Task: estimate the PBE result for Ge1 Ni2 Pt1 Si2 [No. 25] (under an applied pressure of 8 GPa).
Answer: density of states within about 0.4 eV of the Fermi energy 0.269 states/eV per atom

Task: estimate the r²SCAN result for Mo4S3Te5 [Pm].
Answer: density of states within about 0.4 eV of the Fermi energy 0.297 states/eV per atom